Calculated properties

| formula | theory | shortest Sc-O distance (centre to ligand) [Å] | longest Sc-O distance (centre to ligand) [Å] | intrinsic atomic orbital charge on the central Sc [e] | Bader charge on the central Sc [e] | distance between the two central atoms [Å] |
|---|---|---|---|---|---|---|
| gaseous [Sc(OiPr)3]2 | PBE0-D3(BJ) | 1.870 | 2.081 | 1.37 | 2.10 | 3.175 |